SevenNet-0 (machine-learned potential) gives a neutral Ga vacancy in GaF3 (space group R-3c) (32-atom cell, F-rich) a ΔEf of 3.4 eV. RPBE gives a neutral Mg vacancy (10-fold site) in Mg6As2BiSb (space group Fmm2) (30-atom cell, from the pure elements) (remark: doubtful: it includes the strain energy of another functional's geometry) a ΔEf of 0.9 eV. WC gives neutral antisite copper on the germanium sublattice (site 1 of 2) in CuAlGe2P4 (space group I-4, no. 82) (32-atom host supercell, chemical potentials taken from the elemental phases) (remark: doubtful: it includes the strain energy of another functional's geometry) a ΔEf of 1.3 eV. GGA-PBEsol predicts that neutral antisite lithium on the titanium sublattice in Li2TiWO6 (space group R3, no. 146) (40-atom host supercell, chemical potentials taken from the elemental phases) (remark: doubtful: it includes the strain energy of another functional's geometry) has a ΔEf of 10.1 eV. LDA gives a neutral vacant selenium site (next to 6 Sn) in Sn3PbSe4 (space group Pm-3m, no. 221) (32-atom host supercell, chemical potentials taken from the elemental phases) (remark: doubtful: it includes the strain energy of another functional's geometry) a ΔEf of 2.4 eV. GGA-PBE predicts that a neutral Al vacancy in In3AlO6 (space group R3) (40-atom cell, from the pure elements) has a ΔEf of 12.1 eV. GGA-PBE gives a neutral nitrogen self-interstitial in HfTi2N3 (space group I4/mmm, no. 139) (30-atom host supercell, chemical potentials taken from the elemental phases) (remark: doubtful: it includes the strain energy of another functional's geometry) a ΔEf of 3.4 eV. r²SCAN predicts that a neutral N interstitial in Na3BN2 (space group P21/c) (24-atom cell, from the pure elements) has a ΔEf of 2.4 eV. LAK gives neutral hydrogen in an interstitial position in δ-TiN (titanium-rich, 32 atoms/cell) (remark: doubtful: it includes the strain energy of another functional's geometry) a ΔEf of 2.6 eV. GGA-PBEsol predicts that a neutral vacant lead site in diaboleite (H4Pb2CuO4Cl2) (26-atom host supercell, chemical potentials taken from the elemental phases) (remark: doubtful) has a ΔEf of 3.9 eV. GGA-PBE gives a neutral vacant silicon site in TaSiC2 (space group P6_3mc, no. 186) (32-atom host supercell, chemical potentials taken from the elemental phases) (remark: doubtful: it includes the strain energy of another functional's geometry) a ΔEf of 3.9 eV. PET-OMat-S (machine-learned potential) gives a neutral Te interstitial in SnGe2SeTe2 (space group P3m1) (24-atom cell, from the pure elements) a ΔEf of 2.1 eV.